Calculations on InSn2Te3 [P-3m1, No. 164] with LDA yield a V/N of 30 A^3/atom.